{"compound": "near-interfacial (V_O + 2 H) defect in the a-Al2O3/bixbyite In2O3(001) heterostructure", "system": "located in bixbyite-type In2O3 at a distance of 7.3 Å from interface 1", "method": "r²SCAN", "remark": "one site in one model; the passivant doesn't stay bonded at the defect; an unsure charge correction; not checked against measurements", "binding energy (positive if bound) relative to 2 separate atoms of interstitial H 7.3 Å into the bixbyite In2O3 (Fermi level at the VBM of bixbyite In2O3) [eV]": -0.66, "binding energy (positive if bound) relative to 2 separate atoms of interstitial H 7.3 Å into the bixbyite In2O3 (Fermi level at mid-gap of bixbyite In2O3) [eV]": -0.66}